Calculated properties

According to rev-vdW-DF2 on r²SCAN+rVV10 geometries, one CO2 molecule in amorphous phase of SiO₂ (at one cell's lowest site, centred 2.8 Å from the nearest atom of the undisturbed glass, closest contact C to O 2.84 Å) (remark: not checked against measurements; a learned potential made the glass) has an energy of solution from the gas phase (negative if energetically favourable) of -0.37 eV. At the optB86b-vdW on r²SCAN geometries level, a substitutional In impurity at the Ni site in nickel monosilicide (space group Pnma) (remark: not checked against measurements) shows an In impurity formation energy, referenced to bulk In and bulk Ni of 3.93 eV. At the HSE06 on r²SCAN geometries level, Li_i in amorphous TiO₂ (charge +1, Fermi level at mid-gap, mean over cells' lowest sites) (remark: not checked against measurements; a learned potential made the glass) shows a solution energy relative to an isolated Li atom of -5.35 eV. According to r2SCAN meta-GGA, interstitial S in RuAl (space group Pm-3m) (most stable site, S next to 2 Al and 4 Ru, S taken from S2 gas) (remark: not checked against measurements) has a dissolution energy neglecting zero-point vibrations of 2.19 eV and a dissolution energy including zero-point vibrational energy of 2.25 eV. At the r²SCAN+rVV10 on r²SCAN geometries level, an extra Ru atom in amorphous Al3O3N (charge +1, Fermi level at mid-gap, mean over cells' lowest sites) (remark: not checked against measurements; a learned potential made the glass) shows an incorporation energy with respect to bulk Ru of 3.63 eV and a solution energy relative to an isolated Ru atom of -3.04 eV. At the r²SCAN+rVV10 level, one CH4 molecule in hydrogenated amorphous silicon carbonitride (SiCN:H) with 39% H (modelled as Si36N22C28H54) (at one cell's lowest site, centred 2.81 Å from the nearest atom of the undisturbed glass, closest contact H to H 2.33 Å) (remark: not checked against measurements; the glass is a bond-switching model) shows an energy of solution from the gas phase (negative if energetically favourable) of -0.32 eV and a vibrational zero-point contribution to the solution energy E_sol of 0.03 eV. According to r²SCAN+rVV10 on r²SCAN geometries, Ir_i in amorphous Si₃N₄ (charge 0, mean over cells' lowest sites) (remark: not checked against measurements; a learned potential made the glass; the guest binds to a flaw of the glass in some cells; the glass settled further in some cells) has an incorporation energy with respect to bulk Ir of 2.29 eV and a solution energy relative to an isolated Ir atom of -5.28 eV. According to PBEsol on rescaled r²SCAN geometries, interstitial He in titanium disilicide (space group Fddd) (most stable site, He taken from He gas) (remark: not checked against measurements) has a dissolution energy neglecting zero-point vibrations of 3.81 eV and a ΔE_sol (with r2SCAN ZPE correction) of 3.92 eV. At the HSE06 on r²SCAN geometries level, an extra Zn atom in amorphous SiOₓ with x = 1.5 (charge +2, Fermi level at mid-gap, mean over cells' lowest sites) (remark: not checked against measurements; the glass is a bond-switching model) shows a solution energy relative to an isolated Zn atom of 2.47 eV. According to PBE0-D3(BJ) on r²SCAN+rVV10 geometries, one Cl2 molecule in p-OSG (SiCOH) with 2 CH3 per 3 Si (cell composition Si₂₇C₁₈O₄₅H₅₄) (at one cell's lowest site, centred 3.2 Å from the nearest atom of the undisturbed glass, closest contact Cl to H 2.79 Å) (remark: not checked against measurements; the glass is a bond-switching model; for the intact gas, which may also react with the glass) has an energy of solution from the gas phase (negative if energetically favourable) of -0.47 eV. At the optB86b-vdW on r²SCAN geometries level, a substitutional Zn impurity at the C site in tantalum monocarbide (space group Fm3̄m) (rich limits set by the pure elements or spontaneous vacancies, ignoring other compounds) (remark: not checked against measurements) shows a Zn impurity formation energy in the Ta-rich limit, referenced to bulk Zn of 3.49 eV and a Zn impurity formation energy in the C-rich limit, referenced to bulk Zn of 4.09 eV. At the PBEsol on r²SCAN geometries level, Ir_i in amorphous Mo₂C (relaxed from the largest voids, mean over sites) (remark: not checked against measurements; a learned potential made the glass) shows an incorporation energy with respect to bulk Ir of 0.76 eV. At the PBEsol on r²SCAN geometries level, Na_i in amorphous SrTiO₃ (charge +1, Fermi level at mid-gap, mean over cells' lowest sites) (remark: not checked against measurements; a learned potential made the glass) shows an incorporation energy with respect to bulk Na of -1.60 eV and a solution energy relative to an isolated Na atom of -2.75 eV. At the PBEsol on r²SCAN geometries level, interstitial W in tantalum aluminum carbide Ta₂AlC (space group P6₃/mmc) (remark: not checked against measurements) shows an E_sol(W) vs. bulk W of 3.22 eV. According to r²SCAN+rVV10 on r²SCAN geometries, Mg_i in amorphous Ta₂O₅ (charge +2, Fermi level at mid-gap, mean over cells' lowest sites) (remark: not checked against measurements; a learned potential made the glass) has an incorporation energy with respect to bulk Mg of -4.79 eV and a solution energy relative to an isolated Mg atom of -6.61 eV. At the rev-vdW-DF2 on r²SCAN+rVV10 geometries level, one Ne atom in H-containing amorphous SiOCN (11 at.% H, simulated as Si₄₀O₄₀N₁₈C₁₀H₁₄) (at one cell's lowest site, centred 2.65 Å from the nearest atom of the undisturbed glass, closest contact Ne to H 2.65 Å) (remark: not checked against measurements; the glass is a bond-switching model) shows an energy of solution from the gas phase (negative if energetically favourable) of -0.10 eV.